At the PBE0-D3(BJ) on r2SCAN+rVV10 geometries level, one Kr atom in non-crystalline SiC hydrogenated to 42 at.% H (cell formula Si40C44H60) (remark: not checked against measurements; the glass is a bond-switching model) shows a median permeation barrier over 5 cells (highest point on the lowest-barrier path through the glass, relative to the free gas) of 2.60 eV and an activation energy for diffusion, from the most stable site to the top of the easiest path through the glass (median of 5 cells) of 2.27 eV.

According to harmonic transition-state theory on rev-vdW-DF2, the formation of 2 H* from surface-bound H2 on the (10-15) facet of Ru with C2H5 already adsorbed at an areal density of 5.9 nm⁻² (in-plane cell area 1.35 nm²) (remark: this method missed its lab check on clean surfaces' barriers; the layer rearranges into a lower form than its reference; the barrier may be too high, as the path starts above the reactants' lowest state; counts from the reactant's rearranged layer; the top may be too high, as its layer is in a higher form than the reactant's; the search may have missed a lower arrangement of the layer) has a base-10 logarithm of the per-site reverse rate constant in s⁻¹ at 300 °C and unit coverages of 0.4.

According to r2SCAN on r2SCAN+rVV10 geometries, a Ru atom (in C8H8O2Ru; bonded to 6 C, and to O of the surface) of the adsorbed product of the step Ru(chd)(CO)3 → Ru(chd)(CO)2* + CO (chd = 1,3-cyclohexadiene) on hydroxylated monoclinic HfO2(-111) surface (2.3 terminal OH/nm², 2.3 bridging OH/nm²) (at a coverage of 0.76/nm²) (remark: the product may have lower forms) has a ground-state q_Bader(Ru) of 0.82 e, a Bader charge on Ru in the core-hole state, including the charge of the hole of 0.46 e and a core-hole-induced increase in the adsorbate's Bader electron count (overestimates CT) of 0.17.

According to optB88-vdW//rev-vdW-DF2, the AlH(CH3)2F + TiF3 → Al(CH3)2F + TiHF3 reaction with all species adsorbed on Al-terminated Al3Ti(110) (remark: the same calculation in rev-vdW-DF2 missed its lab check) has a barrier height from the separately adsorbed reactants of 0.28 eV.